Calculated properties

[optB88-vdW] trigonal Pd1 Sc1 Si1 (space group P31m, trigonal), neutral interstitial Sc, 27-atom host supercell, chemical potentials taken from the elemental phases (remark: doubtful: it includes the strain energy of another functional's geometry): E_f = 3.30 eV
[DFT (PBEsol)] La2TaN3O (space group Immm), (100) surface, 7.9 Å film: ionization potential = 3.10 eV
[DD-r2SCANH] CdZn4SSe4 (space group I-4m2), neutral H interstitial, 30-atom cell: computed largest energy gap near the Fermi level = 1.510 eV, net spin magnetization integrated over the cell = 1 μB, maximum site-projected spin moment = 0.122 μB
[r2SCAN meta-GGA] rhombohedral Bi1 La2 Te1 (space group R-3m, rhombohedral), (11-20) slab, 4.6 Å thin film: average nearest-neighbor distance ⟨dNN⟩ = 3.133 Å, film thickness measured between the outermost atomic centers = 2.781 Å, min. internuclear distance = 3.126 Å
[HSE06 hybrid DFT] tetragonal Ge4 Ir4 La1 Sr1 (space group P4/mmm, tetragonal), Si at the Ge position (site 1 of 2), 1 of 16 replaced: N(E) within ~0.4 eV of EF = 0.286 states/eV per atom
[r2SCAN+D3(BJ)] rhombohedral C3 N1 S3 Sc8 (space group R-3m, rhombohedral) (remark: doubtful: the average over energy may be far from the value at the Fermi level itself, and can even change the other way): N(E) within ~0.4 eV of EF = 0.286 states/eV per atom
[DFT (PBEsol)] monoclinic K2 Li2 S4 Th1 (space group C2/m, monoclinic), Ca at the K position, 1 of 8 replaced (remark: doubtful: the moment doesn't fit the electron count, so bands are partly filled on this k-mesh): computed largest energy gap near the Fermi level = 2.126 eV, computed energy separation between the highest filled and lowest empty states = 0.000 eV
[HSE06 hybrid DFT] monoclinic Fe1 Ge2 Na1 O6 (space group C2/c, monoclinic), (110) slab, 13.1 Å thin film (remark: not the ground state): computed E_gap = 3.75 eV
[HSE06 hybrid DFT] monoclinic C1 In1 Sc1 Ti2 (space group P2/m, monoclinic), Ta at the Sc position, 1 of 6 replaced: N(E) within ~0.4 eV of EF = 0.477 states/eV per atom
[DFT (PBEsol)] monoclinic Fe3 Ni1 Pt2 (space group C2/m, monoclinic), (010) slab, 7.9 Å thin film: surface energy = 2.42 J/m2
[HSE06 hybrid DFT] hexagonal Ca1 Pt4 Sn2 Y1 (space group P-6m2, hexagonal), (11-20) slab, 11.3 Å thin film (remark: doubtful: it includes the strain energy of another functional's geometry): surface energy = 1.20 J/m2
[r2SCAN meta-GGA] monoclinic C2 Hf1 Si2 Ti3 (space group Pm, monoclinic): N(E) within ~0.4 eV of EF = 0.426 states/eV per atom